DFT results

Q: What does DFT (r2SCAN) give for Ca₆Cu₂Si₇ [No. 12]?
A: The reflectivity for light of wavelength 450 nm is 48 %, the reflectivity for light of wavelength 550 nm is 44 %, the reflectivity for light of wavelength 633 nm is 42 % and the reflectivity for light of wavelength 650 nm is 42 %.

Task: estimate the r2SCAN+rVV10 shifted to the HSE06 gap result for Cs2Er2PuS6 [C2/m] (remark: 4f levels left out).
Answer: computed optical absorption onset relative to Eg 0.09 eV, lowest photon energy with direct absorption coefficient α_dir ≥ 10 μm⁻¹ 3.16 eV, direct contribution to the absorption coefficient at 589 nm 0.00 per μm and ideal PCE at 0.5 μm absorber thickness (direct transitions only) 12.7 %

Task: estimate the hybrid DFT (HSE06) result for Cs₂AgZnF₆ [No. 139].
Answer: computed smallest direct gap 1.35 eV

Task: estimate the DFT (r2SCAN) result for K₄W₂O₆S₂·3H₂O [No. 15].
Answer: K/G 2.62, longitudinal sound velocity vL 3.30 km s⁻¹, sound velocity vT (shear mode) 1.66 km s⁻¹, average acoustic velocity 1.86 km s⁻¹, Debye temperature θD 218 K and minimum phonon thermal conductivity 0.57 W/(m·K)

Task: estimate the DFT (r2SCAN) result for CrMnAs2 [Pmma].
Answer: principal component of the electric field gradient at the chromium site -1.91 ×10²¹ V/m², asymmetry parameter of the electric field gradient at Cr 0.11, magnitude of CQ(Cr) 6.91 MHz, highest Cr NQR frequency 3.46 MHz, principal component of the electric field gradient at the manganese site -1.85 ×10²¹ V/m² and asymmetry parameter of the electric field gradient at Mn 0.06

Task: estimate the r2SCAN+rVV10 shifted to the HSE06 gap result for CsCuTiSe3 [P21/m].
Answer: computed optical absorption onset relative to Eg 0.15 eV, lowest photon energy with direct absorption coefficient α_dir ≥ 10 μm⁻¹ 1.73 eV, direct contribution to the absorption coefficient at 589 nm 25 per μm and ideal PCE at 0.5 μm absorber thickness (direct transitions only) 21.0 %

Q: What does DFT (r2SCAN) give for Sc₆GeTe₅ [No. 12]?
A: The minimum Sc–Ge interatomic distance is 2.66 angstrom and the minimum Sc–Te interatomic distance is 2.92 angstrom.

Task: estimate the DFT (r2SCAN) result for La2AuZn2 [C2/m].
Answer: stiffness matrix element C46 5.3 GPa